DFT results

Task: estimate the rigid-ion Morse (force field) result for NiTiO3 (nickel titanium oxide) (space group R32) (ordered, space group R32, 12% unlike pairs).
Answer: relative energy vs. the R32 ordering with 88% heteroatomic pairs 174.7 meV atom⁻¹